DFT-HSE06 run on wurtzite-structure AlN containing 12.5 at.% lithium and 25 at.% hafnium relative to total cations, fully relaxed, single Al30Hf12Li6N48 SQS finished: static permittivity perpendicular to c (at fixed strain) = 9.19, static permittivity along c (at fixed strain) = 16.76